1. K2ZnSiTe4 [I-42m], (110) surface: r²SCAN+rVV10 (remark: may be polar) surface energy 0.82 J/m^2